Cu₂CeGe₂ (I4/mmm, tetragonal); GGA-PBEsol (remark: doubtful); near-Fermi-level density of states (DOS, window half-width ≈ 0.2 eV) 1.168 states/eV per atom; spin polarization near E_F 62.13 %
ZrSiSe₄ (P-4m2, tetragonal); rSCAN; near-Fermi-level density of states (DOS, window half-width ≈ 0.2 eV) 0.157 states/eV per atom
Co2InBi (P21), at 4 GPa; WC (remark: doubtful); near-Fermi-level density of states (DOS, window half-width ≈ 0.2 eV) 0.722 states/eV per atom
InAuNF (R3m, rhombohedral); PBE+D3(BJ); near-Fermi-level density of states (DOS, window half-width ≈ 0.2 eV) 0.335 states/eV per atom; average Fermi velocity 1.850 10⁵ m/s